First-principles data

r²SCAN+rVV10 predicts that Mg (single atom) / free-standing pristine 1L 1T-HfS2 (at the transition state for crossing the sheet) (remark: the spin state depends on the k-mesh) has a m_Hirshfeld(Mg) of 0.02 μ_B and a total spin moment of the cell of 2 μ_B. ωB97M(2)//PBE0-D3(BJ) gives the gas-phase reaction SiH3(OEt) → SiH3(OH) + C2H4 (remark: not checked against measurements) an enthalpy of reaction at 298 K of 59.5 kJ mol⁻¹. a collision-limit estimate on ωB97M(2)//PBE0-D3(BJ) gives the gas-phase reaction [Ge(OiPr)2]2 → 2 Ge(OiPr)2 (remark: not checked against measurements) a common logarithm of an upper bound on the high-pressure-limit rate constant in s⁻¹ at 200 °C of 10.1 and a common logarithm of an upper bound on the high-pressure-limit rate constant in s⁻¹ at 300 °C of 12.0. rev-vdW-DF2//r²SCAN+rVV10 predicts that the reaction O(surface) + F2(g) → 2 F(surface) + 1/2 O2(g) on reconstructed, initially clean β-Ga2O3(010) slab with 2 F substituted for each of 10.2 O atoms per nm² (1.37 nm² surface cell) (remark: not checked against measurements; a rebuilt layer, which a real surface needn't reach) has a mean reaction energy between zero coverage and this coverage of -4.35 eV.